Computed values

Within r²SCAN+D3(BJ), CaAl2S4 (R-3m) (applied [1-100]–[0001] shear of +1.5%) is found to have a strain-induced change in total energy of 0.231 meV atom⁻¹ and a shear stress τ of 0.228 GPa. Within DFT-HSE06, beta-BiAsO4 is found to have a computed minimum direct band gap of 4.573 eV. Within DFT-PBEsol, MgZn7O8 (P3m1) is found to have a lowest Γ-point phonon frequency excluding acoustic modes (imaginary reported as negative) of 86.43 cm^-1. Within DFT-HSE06, KSbTe2 (R-3m) is found to have a computed band gap of 1.17 eV.